We ran DFT (r2SCAN) on CoPt (space group I4<sub>1</sub>/amd) and found that its K<sub>0</sub> is 231 GPa. We ran DFT (r2SCAN) on Zr2Ga3 (space group Fdd2) and found that its magnetization M is 0.00 μB/atom. When Cr<sub>2</sub>TiN<sub>2</sub>H (space group P-3m1) is calculated with DFT (r2SCAN), the magnetization M is 0.00 μB/atom. When RbTaSb<sub>2</sub> (space group C2/c) is calculated with DFT (r2SCAN), the calculated band gap is 0.00 eV. When the (110) face of RbIn<sub>31</sub> (space group I4/mmm) is calculated with DFT (r2SCAN), the surface energy γ is 0.34 J m⁻². When ZnInGaS<sub>4</sub> (space group I-4) is calculated with hybrid DFT (HSE06), the calculated band gap is 3.02 eV. When Pb18PtZr5Ti12O54 (space group Pm) is calculated with DFT (r2SCAN), the cell volume per atom is 13.4 Å^3/atom. We ran DFT (r2SCAN) on kappa-alumina and found that its magnetization M is 0.00 μB/atom. When Cu<sub>15</sub>IrB<sub>16</sub>Se<sub>16</sub>S<sub>16</sub> (space group P1) is calculated with r2SCANh, the calculated band gap including spin-orbit coupling is 1.30 eV, the ρ<sub>calc</sub> is 5.21 g/cc and the energy relative to competing phases is 59 meV atom⁻¹. We ran r2SCAN+rVV10 on holmium oxychloride (HoOCl) (space group P4/nmm) (remark: 4f moments left out) and found that its magnetization M is 0.00 μB/atom. When Ba2Ti5O9 (space group P4/mmm) is calculated with DFT (r2SCAN), the cell volume per atom is 12.3 Å^3/atom. When the (210) face of ZrZnSi (space group Pnma) (slab: large) is calculated with DFT (r2SCAN), the hydrogen adsorption energy calculated with the r²SCAN functional is -0.30 eV. We ran DFT (r2SCAN) on GdHf16V(CN2)9N18 (space group P3) (remark: the magnetic order is undecided) and found that its magnetization M is 0.11 μB/atom. We ran DFT (r2SCAN) on Ti2Nb2Pt5 (space group I4mm) and found that its cell volume per atom is 15.7 Å^3/atom. We ran DFT (r2SCAN) on a neutral missing In atom (v<sub>In</sub>) in Y<sub>2</sub>AuIn (space group Fm-3m) (In-rich) and found that its defect formation energy is 1.65 eV. When Li<sub>2</sub>Sc<sub>2</sub>Zr<sub>5</sub>N<sub>8</sub> (space group P3m1) is calculated with DFT (PBEsol), the magnetization M is 0.00 μB/atom.